DFT results

Mo on free-standing pristine 1L 1H-WSe2 under +4% biaxial strain (tensile) / r²SCAN+rVV10 (remark: not checked against measurements; may not be converged; assumes that the spin changes freely) / penetration barrier through the sheet from the most stable site: 2.75 eV